Computed values

## intermetallic NaInPb<sub>2</sub> (space group P4/mmm, tetragonal)
r²SCAN results
shear modulus of elasticity: 13 GPa
Young's modulus (Y): 35 GPa

## BaRu<sub>2</sub>B<sub>2</sub> (barium ruthenium boride) (space group I4/mmm, tetragonal)
r²SCAN results
shear modulus of elasticity: 38 GPa
Young's modulus (Y): 100 GPa

## La2Ti4O11 (space group R-3c)
r²SCAN results
shear modulus of elasticity: 69 GPa
Young's modulus (Y): 183 GPa

## NiMn<sub>5</sub>N<sub>5</sub> (nickel manganese nitride) (space group P4/nmm, tetragonal)
r²SCAN results
shear modulus of elasticity: 112 GPa
Young's modulus (Y): 281 GPa

## SmNi2B2C (space group I4/mmm)
r²SCAN results
shear modulus of elasticity: 79 GPa
Young's modulus (Y): 208 GPa

## Li<sub>3</sub>MgGeP<sub>3</sub> (space group Cm, monoclinic)
r²SCAN results
shear modulus of elasticity: 34 GPa
Young's modulus (Y): 84 GPa

## Ti3O4 (space group I41md)
r2SCAN+U results
shear modulus of elasticity: 33 GPa
Young's modulus (Y): 94 GPa

## La<sub>2</sub>Al<sub>3</sub>Th<sub>2</sub>Si<sub>3</sub>O<sub>5</sub> (space group R-3m, rhombohedral)
r²SCAN results
shear modulus of elasticity: 61 GPa
Young's modulus (Y): 154 GPa